Simulation summary

Compound	Space group	System	Theory	Remark	Result
Sb3AsS6	-	point defect Se_S (site 4 of 6) in a sheet, 1/18 substitution	HSE06 hybrid DFT	doubtful: it relaxed to a cell whose proportions differ from the given one's by over 8%	electron affinity χ 4.1 eV
ScNi2B	P3212	Ag substituting for Ni, 1 in 18	PET-OMat-S (machine-learned potential)	-	energy of substitution 1.6 eV
Ti3IrCo2	P-3m1	Rh substituting for Co (site 2 of 3), 1 in 12	PET-OMat-S (machine-learned potential)	-	energy of substitution -0.6 eV
ordered NbNiGe0.5Si0.5	P4mm	point defect Mo_Nb (next to 4 Ge, 4 Nb, 4 Ni and 1 Si), 1/8 substitution	r2SCAN meta-GGA	-	energy of substitution 0.8 eV
Cd3S2Te	Fdd2	-	mBEEF	doubtful: it includes the strain energy of another functional's geometry	formation energy from the elements -0.7 eV per atom
TiAlO3	Pnma	-	r2SCAN meta-GGA	-	mean separation ⟨d⟩ between titanium and its 6 closest neighbors 2.134 angstrom
Mg8PdAu2	Immm	-	DFT (PBEsol)	-	average DOS within approximately ±0.4 eV of the Fermi level 0.340 states/eV per atom; VRH shear modulus G 24.78 GPa; E_Hill 65.89 GPa; Hill-averaged Poisson ratio 0.330; longitudinal acoustic velocity (polycrystalline average) 4.190 km/s; S-wave velocity of the polycrystalline material 2.112 km/s
Au5Cu	P4/mmm	(110) surface, 4.0 Å film	HISS	-	theoretical electronic band gap 0.0 eV
ordered AlP0.4As0.2Sb0.4	Imm2	neutral point defect As_Sb, 70-atom host supercell, chemical potentials taken from the elemental phases	DFT-LDA	doubtful: it includes the strain energy of another functional's geometry	ΔEf -0.6 eV
ZnPbTi4N2	P-6m2	Al substituting for Ti (site 2 of 2), 1 in 16	PET-OMat-S (machine-learned potential)	doubtful: it includes the strain energy of another functional's geometry	energy of substitution 2.2 eV
PdCu2 (001)	I4/mmm	17.8 Å thick	vdW-DF-cx	doubtful: it includes the strain energy of another functional's geometry	E_surf 2.2 J/m^2
Ti6GaN	R-3	-	DFT (PBEsol)	-	average DOS within approximately ±0.2 eV of the Fermi level 1.008 states/eV per atom; VRH shear modulus G 62.87 GPa; E_Hill 163.8 GPa; elastic constant C11 223.6 GPa; elastic constant C12 89.04 GPa; elastic constant C13 90.34 GPa
NbAu2	Cmcm	point defect Cu_Au, 1/24 substitution	HSE06 hybrid DFT	-	average DOS within approximately ±0.4 eV of the Fermi level 0.371 states/eV per atom
BaZnIn3	I4mm	neutral point defect B_i, simulation box of 25 atoms	r2SCAN+SOC	-	average DOS within approximately ±0.4 eV of the Fermi level 0.311 states/eV per atom
Pt3Cu4Al	R3m	-	r2SCAN meta-GGA	-	formation energy from the elements -0.1 eV per atom
SrMg2Au	Cmcm	-	r2SCAN meta-GGA	-	unit-cell parameter a 4.429 angstrom; b lattice parameter 11.37 angstrom; c-axis lattice parameter 8.332 angstrom; density 5.275 g/cm3; ⟨dNN⟩ 2.921 angstrom; minimum atomic pair distance r_min 2.826 angstrom
ordered Cd0.8Hg0.2Se0.2Te0.8 (010)	Cm	4.5 Å thick	DFT-LDA	-	electron affinity χ 3.5 eV
Mn2Ge (001)	I4/mmm	12.3 Å thick	r2SCAN meta-GGA	-	WF 3.9 eV
wolframite indium niobate	-	point defect Gd_Nb, 1/4 substitution	HSE06 hybrid DFT	-	theoretical largest energy gap near the Fermi level 3.687 eV; theoretical electronic gap between occupied and empty levels 0.233 eV; total spin moment ms of the cell 5 μB; maximum local spin moment 6.811 μB
ordered KI1.5Br0.5	C2/m	-	HSE06 hybrid DFT	-	effective mass of electrons 0.67 m₀
PtInF6	C2/m	two-dimensional structure, 1-layer slab	r2SCAN+D3(BJ)	-	⟨dNN⟩ 2.000 angstrom; vertical height h between the lowest and highest atoms 2.581 angstrom; unit-cell parameter a 6.458 angstrom; b lattice parameter 8.449 angstrom
YGa3 (10-11)	R-3m	10.4 Å thick	vdW-DF3-opt2	-	WF 3.8 eV
CaLaCo4	F-43m	neutral point defect La_Ca, 24-atom host supercell, chemical potentials taken from the elemental phases	SevenNet-0 (machine-learned potential)	-	ΔEf -0.5 eV
Nb2RhAu2	Immm	(110) surface, 9.3 Å film	rVV10	-	average DOS within approximately ±0.2 eV of the Fermi level 0.855 states/eV per atom